Calculated properties

- monoclinic SnZnSbP(010) surface in Cc: r²SCAN surface energy per unit area 0.62 J/m^2